Simulation summary

With HSE06, we obtain for a neutral Zr vacancy (14-fold site) in Zr4O (R-3) (30-atom supercell, Zr-rich conditions) (remark: doubtful: it includes the strain energy of another functional's geometry) a formation energy of 3.22 eV.
Calculations on a neutral Te-on-Hg antisite in RbHg2InTe4 (I222) (32-atom supercell, referenced to the pure elements) with MACE-MPA-0 (machine-learned potential) yield a formation energy of 0.70 eV.
Calculations on neutral interstitial Kr in GaBP2 (P-4m2) (32-atom supercell, referenced to the pure elements) with PET-OMat-S (machine-learned potential) yield a formation energy of 6.99 eV.
Calculations on a neutral H vacancy in K2NaCrH6 (Fm-3m) (30-atom supercell, referenced to the pure elements) with HSE06 (remark: doubtful: it includes the strain energy of another functional's geometry) yield a formation energy of 0.85 eV.
With r²SCAN, we obtain for a neutral H interstitial in La2H5 (I41/amd) (28-atom cell, H-rich) a formation energy of -0.40 eV.
Calculations on a neutral Pt vacancy in VFePtPd (I-4m2) (32-atom cell, from the pure elements) with BEEF-vdW (remark: doubtful: it includes the strain energy of another functional's geometry) yield a formation energy of 2.36 eV.
Calculations on a neutral Mo vacancy in W2MoN3 (P-6m2) (24-atom supercell, referenced to the pure elements) with PET-MAD-S 1.6 (machine-learned potential) yield a formation energy of -1.77 eV.
With PET-OMat-S (machine-learned potential), we obtain for a neutral Sr vacancy (3-fold site) in Sr4N2HBr (R-3m) (32-atom supercell, referenced to the pure elements) a formation energy of 3.85 eV.
With PBEsol, we obtain for a neutral Ni-on-Mo antisite in double perovskite Ba2MoNiO6 (Fm-3m) (40-atom supercell, referenced to the pure elements) (remark: not the ground state) a formation energy of 7.60 eV.
Calculations on a neutral Se vacancy (site 3 of 3) in PtNb2Se6 (C2/m) (27-atom supercell, referenced to the pure elements) with r2SCAN+D3(BJ) yield a formation energy of 1.99 eV.
With LDA, we obtain for a neutral H interstitial in Sn8Si7C (Cm) (48-atom cell, from the pure elements) (remark: doubtful: it includes the strain energy of another functional's geometry) a formation energy of 1.53 eV.
With HSE06, we obtain for neutral interstitial O in ordered Ta7W0.5Mo0.5 (P4/mmm) (32-atom supercell, referenced to the pure elements) (remark: doubtful: it includes the strain energy of another functional's geometry) a formation energy of -3.53 eV.
With r2SCAN+SOC, we obtain for a neutral W-on-Ir antisite in Nb6WIr (Amm2) (32-atom supercell, referenced to the pure elements) (remark: doubtful: it includes the strain energy of another functional's geometry) a formation energy of 1.71 eV.
With HSE06, we obtain for a neutral Nb-on-Al antisite in Nb2V3Al (R-3m) (24-atom supercell, referenced to the pure elements) (remark: doubtful: it includes the strain energy of another functional's geometry) a formation energy of 0.99 eV.
With r2SCAN+rVV10, we obtain for a neutral Ag-on-In antisite in Pd2Au3AgIn3 (P-62m) (27-atom supercell, referenced to the pure elements) a formation energy of 0.24 eV.
Calculations on a neutral Ti-on-W antisite in Hf2WTiC4 (R3m) (32-atom supercell, referenced to the pure elements) with HSE06 (remark: doubtful: it includes the strain energy of another functional's geometry) yield a formation energy of -2.36 eV.
With AM05, we obtain for a neutral As-on-Ga antisite (site 1 of 4) in Ga2AlN2As (Pm) (24-atom supercell, referenced to the pure elements) (remark: doubtful: it includes the strain energy of another functional's geometry) a formation energy of 2.55 eV.
With SOGGA11, we obtain for neutral interstitial H in Ba2TlNbO6 (R-3) (30-atom supercell, referenced to the pure elements) (remark: doubtful: it includes the strain energy of another functional's geometry) a formation energy of 1.22 eV.
Calculations on a neutral Si vacancy (site 3 of 5) in Si4C (Imm2) (30-atom supercell, C-rich conditions) with OFR2 (remark: doubtful: it includes the strain energy of another functional's geometry) yield a formation energy of 1.57 eV.
Calculations on the neutral S self-interstitial in Hf3S4Se2 (P31m) (27-atom supercell, referenced to the pure elements) with PET-OMAD-S+D3(BJ) (machine-learned potential) yield a formation energy of 1.31 eV.
Calculations on the neutral vanadium self-interstitial in Mo2V2Se7Te (Cm) (24-atom supercell, referenced to the pure elements) with PET-OMat-S (machine-learned potential) (remark: doubtful: it includes the strain energy of another functional's geometry) yield a formation energy of 0.41 eV.
Calculations on a neutral Cu vacancy in Ag2CuSn (P4/mmm) (32-atom supercell, referenced to the pure elements) with TM (remark: doubtful: it includes the strain energy of another functional's geometry) yield a formation energy of 0.43 eV.
With optB88-vdW, we obtain for a neutral Si-on-Ge antisite in Zn2GeSiN4 (Pm) (32-atom supercell, referenced to the pure elements) (remark: doubtful: it includes the strain energy of another functional's geometry) a formation energy of -2.34 eV.
Calculations on a neutral Al vacancy (4-fold site) in BaZnAl3 (I4mm) (45-atom supercell, referenced to the pure elements) with rev-vdW-DF2 (remark: doubtful: it includes the strain energy of another functional's geometry) yield a formation energy of 1.37 eV.
With PET-OMAD-S (machine-learned potential), we obtain for a neutral Mo interstitial in TaMo3S7Te (P3m1) (36-atom cell, from the pure elements) (remark: doubtful: it includes the strain energy of another functional's geometry) a formation energy of 2.30 eV.
With HSE06, we obtain for a neutral Ta-on-Nb antisite (site 1 of 2) in Ta4Nb2C3 (P3m1) (36-atom cell, from the pure elements) (remark: doubtful: it includes the strain energy of another functional's geometry) a formation energy of -0.16 eV.
With vdW-DF-C09, we obtain for a neutral Ge vacancy in ordered Sn0.5Ge0.5Se2 (P-42c) (24-atom supercell, referenced to the pure elements) (remark: doubtful: it includes the strain energy of another functional's geometry) a formation energy of 1.51 eV.
With SevenNet-l3i5 (machine-learned potential), we obtain for a neutral Bi vacancy (site 2 of 2) in Y5SbBi4 (Immm) (30-atom supercell, referenced to the pure elements) a formation energy of 2.60 eV.
Calculations on a neutral H interstitial in K2HN3C3O3 (Cmcm) (24-atom cell, from the pure elements) with SevenNet-0+D3(BJ) (machine-learned potential) (remark: doubtful) yield a formation energy of 0.00 eV.
With HSE06, we obtain for a neutral In vacancy (site 3 of 4) in In2GaP3 (Cm) (36-atom supercell, referenced to the pure elements) (remark: doubtful: it includes the strain energy of another functional's geometry) a formation energy of 5.10 eV.
Calculations on a neutral Se vacancy in Zr6CoSe2 (P31m) (27-atom supercell, referenced to the pure elements) with HSE06 (remark: doubtful: it includes the strain energy of another functional's geometry) yield a formation energy of 5.00 eV.
With PBEsol, we obtain for a neutral Ta-on-W antisite in Ta2WMo2 (Fmm2) (35-atom cell, from the pure elements) a formation energy of -0.13 eV.